r²SCAN+rVV10 gives a free-standing (-111) film of 5 cation layers cut from monoclinic (P21/c) Hf0.5Zr0.5O2 (Hf and Zr in alternate planes, with 5 H2O taken up on each face per 44 Å² cell) (remark: not checked against measurements; some molecules are loosely bound and turn easily; sensitive to the arrangement of H) an ECN of cation layer 1 from the higher-vacuum-level face of 6.7, an ECN of cation layer 2 from the higher-vacuum-level face of 6.8, an ECN of cation layer 3 from the higher-vacuum-level face of 6.7, an ECN of cation layer 4 from the higher-vacuum-level face of 6.7 and an ECN of cation layer 5 from the higher-vacuum-level face of 6.7. r²SCAN+rVV10 gives a freestanding (101)-oriented tetragonal HfO₂ (P42/nmc) thin film with a thickness of 5 cation layers (indexed on a 3.6 × 3.6 × 5.2 Å cell, 2×1 cell, bare) (remark: not checked against measurements) a cation layer 1 effective coordination number (layers numbered from the surface, mean of top and bottom) of 6.2, a cation layer 2 effective coordination number (layers numbered from the surface, mean of top and bottom) of 7.1 and a cation layer 3 effective coordination number (layers numbered from the surface, mean of top and bottom) of 7.0. r²SCAN+rVV10 predicts that a free-standing (010) film of 6 cation layers cut from polar orthorhombic (Pca21) ZrO2 (polar axis c, at -1.5% biaxial strain, bare) (remark: not checked against measurements) has a cation layer 1 effective coordination number (layers numbered from the surface, mean of top and bottom) of 5.5, a cation layer 2 effective coordination number (layers numbered from the surface, mean of top and bottom) of 6.8 and a cation layer 3 effective coordination number (layers numbered from the surface, mean of top and bottom) of 6.9.